## In2GaAlAs2P2 (space group Cm)
DFT (LDA) results
In<sub>2</sub>GaAlAs<sub>4</sub>–In<sub>2</sub>GaAlP<sub>4</sub> mixing energy (Cm endmembers as reference): 4.969 meV atom⁻¹

## In2GaAlAsP3 (space group Cm)
r²SCAN+D3(BJ) results
remark: doubtful: it includes the strain energy of another functional's geometry
In<sub>2</sub>GaAlAs<sub>4</sub>–In<sub>2</sub>GaAlP<sub>4</sub> mixing energy (Cm endmembers as reference): 0.510 meV atom⁻¹